According to PBE, a (110)-oriented surface of rock salt ScN (12.8 Å thick layer) has an E_vac − E_CBM of 3.12 eV.

According to PBEsol, a (11-20)-oriented surface of Cd2HgS2Te in P3m1, trigonal (4.3 Å thick layer) has an E_vac − E_CBM of 3.74 eV.

At the PBEsol level, a (010)-oriented surface of Nb2AsP in Imm2, orthorhombic (3.4 Å thick layer) shows an E_vac − E_CBM of 4.86 eV.

At the PBE level, a (100)-oriented surface of Li2ScInO4 in I-4m2, tetragonal (4.2 Å thick layer) shows an E_vac − E_CBM of 2.83 eV.